{"formula": "cobalt impurity at a Σ13 (320)/[001] symmetric tilt grain boundary in face-centered cubic copper", "case": "replacing Cu, 4.34 solute atoms per nm²", "xc": "DFT (LDA)", "remark": "the solute's site lies off the boundary plane", "magnetic moment of the Co solute [Bohr magnetons]": 1.45}
{"formula": "Co at the (11-24)[1-100] symmetric tilt grain boundary in hcp Ru", "case": "substituting for Ru, 3.1 solute atoms per nm²", "xc": "DFT (LDA)", "remark": "the functionals differ on the solute's moment", "magnetic moment of the Co solute [Bohr magnetons]": 0.00}